Simulation summary

optB88-vdW//rev-vdW-DF2 run on surface decomposition of CH2CH2N(CH2)CH2* to CH2CHN(CH2)CH2* + H* on the Al termination of Ni2Al3(10-11) (remark: not checked against measurements) finished: energy change of the surface reaction, each species adsorbed on its own = 0.07 eV
harmonic transition-state theory on RPBE//rev-vdW-DF2 run on the reaction Si2H6* → SiH3SiH2* + H* on Si-terminated tetragonal MoSi2(112) precovered with 1.8 C6H6 per nm², 1.65 nm² cell (remark: DFT didn't follow the whole path; the reactant is unbound in this method, so this means little) finished: log10 kf(200 °C) in s⁻¹ = 6.5, log10 kf(300 °C) in s⁻¹ = 7.4, log10 kf(400 °C) in s⁻¹ = 7.9
r2SCAN run on HfZrO4 (Pc), S on O's site, on the O site with 2 Hf + 1 Zr neighbours at a mean 2.11 Å, net spin 1 μB at charge +1 and 0 μB at charge 0 (remark: one charge is never the lowest (negative U); the host also self-traps holes; such barriers missed their lab check, and real ones can be far lower) finished: Marcus barrier for hole capture in charge state 0 = 0.00 eV
DD-PBE0 on r2SCAN geometries run on one Ag interstitial in hydrogenated amorphous silicon carbide, a-SiC:H, at 42% H, q = 0, average of the lowest-energy sites of the cells (remark: not checked against measurements; the glass is a bond-switching model) finished: solution energy relative to a free Ag atom = -0.18 eV
LAK on r2SCAN geometries run on amorphous indium gallium zinc oxide with an atomic ratio of In:Ga:Zn = 4:1:1, H atom (neighbours Ga at 1.72 Å (which has 2 O), In at 2.07 Å (5 O), In at 2.34 Å (5 O); nearest O at 2.58 and 2.86 Å) at an O vacancy holding one H (charge 0; as H on metal; the missing O was bonded to 3 In; nearest metals Ga at 2.0 Å, In at 2.3 Å, In at 2.3 Å, In at 2.6 Å and In at 3.7 Å) (remark: not checked against measurements; a learned potential made the glass; the structure isn't a minimum in HSE06; it may ionize in a larger cell; this form is never the stable one in HSE06) finished: isotropic hyperfine coupling a_iso(¹H) = 89 MHz, ¹H hyperfine coupling tensor principal component (smallest in magnitude) = 83.0 MHz, intermediate-magnitude principal value of the ¹H hyperfine tensor = 85.0 MHz, ¹H A-tensor principal value (largest by absolute value) = 100 MHz
harmonic transition-state theory on r2SCAN+rVV10//rev-vdW-DF2 run on reaction Rh(Me-amd)(CO)2* → Rh(CO)2* + Me-amd* on Rh(111) precovered with 5.1 C2H5 per nm², 1.57 nm² cell, Me-amd: N,N'-dimethylacetamidinate (remark: the same calculation in rev-vdW-DF2 missed its lab check on clean surfaces' barriers; any barrier to entering the layer is left out; no saddle, and the path may rise further; the slab's lower magnetic state isn't used; may be too fast, as any rise to the separated fragments isn't counted) finished: log10 of the reactive sticking coefficient at 300 °C, neglecting site blocking by the layer = -2.2
DD-r2SCAN + one-dimensional multiphonon theory with HSE06 coupling run on cubic yttrium oxide, bismuth substitutional on yttrium, on Y bonded to 6 O at 2.28 Å on average, magnetization 1 μB per cell at charge -3 and 0 μB per cell at charge -4 (remark: one charge is never the lowest (negative U); it has rearranged away from the named sites; the same atoms are lower as another defect; the repulsion is overstated; such values missed their lab check badly, and real capture can be far faster) finished: σn (direct multiphonon, 300 K, q = -3) = 1.2e-22 cm²
HSE06 run on interstitial Si near the interface of HfO2/SiO2 on Si(001), 1.3 Å into the amorphous HfO2 from interface 2, the first interface of SiO2 with HfO2, bonded to 1 Hf + 3 O at charge +2, bonded to 3 O + 1 Si at charge 0 (remark: one site in one model; its depth differs with its charge) finished: total spin magnetic moment (q = +2) = 0.00 μ_B, shortest bond length of the Si atom, to O, charge state +2 = 1.618 Å, IAO atomic charge of Si for the defect in charge state +2 = 1.09 e
r2SCAN+rVV10 run on otherwise H-covered 4H-SiC(11-20), reaction N2(g) → N2* (addition to dangling bonds; one N atom bonds to each site) at two top atoms that face each other across a trough (bare Si and bare C), 1.07 nm² cell (remark: one of the step's bonds has already formed) finished: zero-point energy correction to the adsorption energy before reaction = 0.09 eV
PBEsol ΔSCF on r2SCAN geometries run on hexagonal gallium nitride, magnesium substitutional on gallium complexed with a germanium substitutional on gallium, charge 0, atom: Ge with 4 N at 1.84 to 1.90 Å, part of the defect (remark: such values missed their lab check) finished: Ge 2p XPS chemical shift vs. Ge on the Ga site (q = +1) = -0.48 eV
r2SCAN ΔSCF on r2SCAN+rVV10 geometries run on pristine NiSi(010) in the Pnma setting with b as the smallest lattice parameter, I atom (bonded to Si of the surface) of reacted HfI4 (split into HfI2 (on Ni and Si), I (on Ni) and I (on Si)), coverage = 0.89/nm2 (remark: not checked against measurements; the thin slab distorts; the surface is metastable, as it has a lower form; other products may be lower) finished: I 3d5/2 binding energy shift relative to I bonded to Hf in gas-phase HfI4 (work function of the adsorbate-free surface added) = -2.35 eV, I 3d5/2 BE shift, initial-state part (adsorbate-free surface WF added, reference: I bonded to Hf in gas-phase HfI4) = 0.06 eV, electronic relaxation part of the work-function-corrected iodine 3d5/2 XPS shift vs. I attached to Hf in HfI4 vapour (Φ of the adsorbate-free surface added) = -2.41 eV
r2SCAN on r2SCAN+rVV10 geometries run on HfO2 (amorphous, 6.7 surface OH per nm²), surface O atom (bonded to H and Hf, and to Al of the adsorbate; level with the adsorbate-free surface's top heavy atom; one of 2 alike) beside intact adsorbed AlMeCl2, coverage = 0.84/nm2 (remark: one small patch, and a learned potential made the glass; partly dissociated, with a bond stretched by over 18%) finished: ground-state partial charge on O from Bader analysis = -1.40 e, q_Bader(O) with the core hole (hole charge included) = -0.86 e
TASK on r2SCAN geometries run on α-Ga2O3:F (R-3c) with F_O on 2.08% of O sites, 1.3×10²¹ cm⁻³, periodic dopants in the neutral charge state, lattice vectors of the r2SCAN-relaxed undoped host, spin-orbit effects omitted (remark: the same calculation in HSE06 missed its lab check) finished: Fermi level position with respect to the valence band edge (EF − Ev) = 5.704 eV, optical m* for n-type carriers = 0.448 m_e, ħω_p = 2.00 eV
r2SCAN run on β-silicon nitride, titanium substitutional on silicon complexed with a phosphorus substitutional on silicon, minimum-energy configuration at every charge state (remark: not checked against measurements) finished: lowest principal value of the force dipole tensor at defect charge q = +1, Fermi level at the top of the valence band (positive when it dilates the crystal) = 2.5 eV, middle of the three eigenvalues of the elastic dipole P, charge state q = +1, Fermi level pinned at the VBM, P > 0 for expansion = 5.6 eV, most positive principal value of the elastic dipole tensor for charge state +1, Fermi level pinned at the VBM (positive for an expansive defect) = 10.6 eV
r2SCAN with semicore states run on amorphous In-Zn oxide (In:Zn = 2:1), Zn atom (bonded to 4 O at 1.87 to 2.14 Å), defect-free, quenched sample 3 (remark: such values missed their lab check; a learned potential made the glass) finished: ⁶⁷Zn quadrupole coupling C_Q (eQV_zz/h) = 28.1 MHz
HSE06-D3(BJ)//r2SCAN+rVV10 run on (101)-oriented alpha-cristobalite SiO2 with a silanol number of 4.9 OH/nm2 (all single silanols), reaction O-SiMe2Cl* + H2O → O-SiMe2(OH)* + HCl (co-reactant's ligand exchange; following O-H* + SiMe2Cl2 → O-SiMe2Cl* + HCl; the grafted Si is bonded to one O of the surface), periodic cell with a 1.63 nm² cross section (remark: r2SCAN+rVV10 missed its lab check on barriers; a higher saddle may lie on the way) finished: energy barrier relative to the adsorbed reactants = 1.11 eV, transition state energy ETS referenced to the non-interacting reactants = 0.38 eV, reverse activation energy relative to the adsorbed products = 0.99 eV
harmonic transition-state theory on optB88-vdW//rev-vdW-DF2 run on reaction Hf(HN(CH3)2)(N(CH3)2)Cp(NH)* → Hf(N(CH3)2)Cp(NH)* + HN(CH3)2* on Hf/N-terminated HfN(100) (remark: the same calculation in rev-vdW-DF2 missed its lab check on barriers) finished: log10 kf(200 °C) in s⁻¹ = 12.2, log10 kf(300 °C) in s⁻¹ = 12.4, log10 kf(400 °C) in s⁻¹ = 12.5, log10 of the reverse rate coefficient in s⁻¹ per surface site at 300 °C, for unit coverages of the reacting species = 1.0
rev-vdW-DF2 run on Mo((CH3)3CN)2(N(CH3)2)2* dissociating to Mo((CH3)3CN)2(N(CH3)2)* + N(CH3)2* on Mo(110) with θ(Si) = 11.4 nm⁻², simulation cell of 1.75 nm² in the surface plane (remark: this method missed its lab check on clean surfaces' barriers; the surface itself rearranges) finished: Ea from the adsorbed reactant = 0.73 eV, apparent activation barrier, referenced to the gas-phase reactant = -1.86 eV, ΔEa,app (covered − clean), with gas-phase reference states = 2.11 eV
RPBE run on a Si dangling bond (backed by three Si) near the interface of HfO2 on Si(001), 0.7 Å into the Si from interface 2, the lower (001) face of Si against HfO2, total charge 0, reaction: Si-F + H2O → Si-OH + HF (remark: one path at one site in one model; an end point may not be fully relaxed; more than one step, with one saddle converged; the path dips below its start; not checked against measurements) finished: forward reaction barrier = 0.79 eV
PBEsol ΔSCF on r2SCAN+rVV10 geometries run on bare α-Al2O3(0001), C atom (bonded to 3 H and N; C-N 1.49 Å; one of 2 alike) of intact adsorbed Ta(NMe2)5, coverage 0.73 per nm² (remark: its lab check passed, but had no case like this; partly dissociated, with a bond stretched by over 18%; at best metastable, as a reacted form is lower) finished: C 1s core ionization energy (relative to the vacuum level of the surface with no adsorbate, calibrated using one experimental peak) = 290.35 eV
harmonic transition-state theory on r2SCAN+rVV10//rev-vdW-DF2 run on reaction Ru(dmbd)(CO)3* → Ru(CO)3* + dmbd* on Al-terminated RuAl(100) precovered with 1.2 dmbd per nm², 1.61 nm² cell, dmbd: 2,3-dimethylbutadiene (remark: the same calculation in rev-vdW-DF2 missed its lab check on clean surfaces' barriers; may be too fast, as any rise to the separated fragments isn't counted) finished: log10 kf(200 °C) in s⁻¹ = 5.9, log10 kf(300 °C) in s⁻¹ = 7.2, log10 kf(400 °C) in s⁻¹ = 8.2
r2SCAN on r2SCAN+rVV10 geometries run on adsorbate-free cubic-phase TaN(100) with structural distortion, O atom (bonded to H and C, and to Ta of the surface) of intact adsorbed EtCOOH, coverage = 0.65/nm2 (remark: the thin slab distorts; the surface is metastable, as it has a lower form; at best metastable, as a reacted form is lower) finished: ground-state partial charge on O from Bader analysis = -1.18 e, q_Bader(O) with the core hole (hole charge included) = -0.82 e, Bader electron gain ΔN of the adsorbate in response to core ionization (overestimates the transferred charge) = 0.59
r2SCAN run on an extra Ge atom in amorphous Ta3N5, mean over cells' lowest sites (remark: not checked against measurements; a learned potential made the glass; charge or spin leaves the guest in some cells; a charge between them is left out, as it didn't stay on the guest) finished: charge-state transition level (4+/2+) referenced to the VBM = 1.23 eV
HSE06 on r2SCAN+rVV10 geometries run on Y-doped m-HfO2 (P21/c), 12.5 cat% Y, with 3.12% compensating O vacancies, in-plane cell vectors of the polar phase's (001) plane scaled by +2% biaxial strain, own orientation of lowest energy, one special quasi-random Hf28Y4O62 cell (remark: not checked against measurements) finished: theoretical band gap Eg (counting any defect levels) = 5.28 eV